Hf$_{5}$Zn [Cmmm], point defect Mo$_{\mathrm{Hf}}$ (site 1 of 3), 1/30 substitution
functional: r2SCAN
cell parameter a: 4.406 Å
lattice constant b: 12.70 Å
lattice parameter c: 4.396 Å
average nearest-neighbor distance at the 12-coordinate dopant site: 3.022 Å
ΔV$_{atom}$/V$_{atom}$: -1.131 %

Ca$_{3}$Au$_{4}$ [R$\bar{3}$]
functional: r2SCAN
cell parameter a: 13.73 Å
lattice parameter c: 11.93 Å

KBiSTe [R3m], Se substituting for Te, 1 in 7
functional: r2SCAN
cell parameter a: 4.321 Å
lattice parameter c: 23.42 Å
average nearest-neighbor distance at the 3-coordinate dopant site: 2.955 Å
ΔV$_{atom}$/V$_{atom}$: -1.288 %

hexagonal Gd2O3 [P-3m1], Ru substituting for Gd, 1 in 12
functional: PBEsol
cell parameter a: 3.659 Å
lattice parameter c: 5.857 Å
average nearest-neighbor distance at the 7-coordinate dopant site: 2.306 Å
ΔV$_{atom}$/V$_{atom}$: -1.934 %

scheelite GdVO$_{4}$
functional: PBEsol
cell parameter a: 5.046 Å
lattice parameter c: 11.29 Å
ρ: 6.291 g/cm^3
mean nearest-neighbour distance: 1.831 Å
shortest interatomic contact: 1.722 Å
expt.: GdVO4 (I41/amd): density 5.47 g/cm³ (single crystal)

Mg$_{2}$In$_{9}$Sn [P4/mmm], point defect Ca$_{\mathrm{Mg}}$, 1/4 substitution
functional: PBEsol
cell parameter a: 4.661 Å
lattice parameter c: 13.71 Å
average nearest-neighbor distance at the 12-coordinate dopant site: 3.293 Å
ΔV$_{atom}$/V$_{atom}$: 0.941 %

ordered HgSe$_{0.5}$Te$_{0.5}$ [R3m]
functional: r2SCAN
cell parameter a: 4.513 Å
lattice parameter c: 88.34 Å

MgAu$_{5}$Al [P4/mmm], point defect In$_{\mathrm{Au}}$ (12-fold site), 1/20 substitution
functional: r2SCAN
cell parameter a: 4.285 Å
lattice parameter c: 6.858 Å
average nearest-neighbor distance at the 12-coordinate dopant site: 2.975 Å
ΔV$_{atom}$/V$_{atom}$: 1.143 %

Mg$_{4}$SnSiO$_{8}$ [C2/m]
functional: HSE06
cell parameter a: 10.28 Å
lattice constant b: 5.905 Å
lattice parameter c: 5.945 Å

cubic Fr₂NaRhF₆ [Fm3̄m, cubic], Ca incorporated on the Na sublattice (Ca_Na), 1/4 substitution
functional: r2SCAN
cell parameter a: 8.864 Å
average nearest-neighbor distance at the 6-coordinate dopant site: 2.296 Å
ΔV$_{atom}$/V$_{atom}$: 0.021 %

V$_{8}$Mo [I4/mmm]
functional: r2SCAN
cell parameter a: 9.010 Å
lattice parameter c: 2.992 Å
ρ: 6.884 g/cm^3
mean nearest-neighbour distance: 2.565 Å
shortest interatomic contact: 2.551 Å

Rb$_{2}$NaNbOF$_{5}$ [I4mm]
functional: r2SCAN
cell parameter a: 6.130 Å
lattice parameter c: 8.540 Å

HfGe2Si3N8 [C2/m], Sn substituting for Si (6-fold site), 1 in 6
functional: r2SCAN
cell parameter a: 10.10 Å
lattice constant b: 5.841 Å
lattice parameter c: 5.847 Å
average nearest-neighbor distance at the 6-coordinate dopant site: 2.126 Å
ΔV$_{atom}$/V$_{atom}$: 3.892 %

La$_{2}$Sn$_{5}$ [P2/m]
functional: PBEsol
cell parameter a: 4.642 Å
lattice constant b: 4.695 Å
lattice parameter c: 17.54 Å

ZrCl$_{2}$I$_{2}$ [P2/c]
functional: r2SCAN+D3(BJ)
cell parameter a: 6.439 Å
lattice constant b: 8.898 Å
lattice parameter c: 6.232 Å

fcc Au, point defect Ir$_{\mathrm{Au}}$, 1/27 substitution
functional: r2SCAN
cell parameter a: 4.113 Å
average nearest-neighbor distance at the 12-coordinate dopant site: 2.884 Å
ΔV$_{atom}$/V$_{atom}$: -0.740 %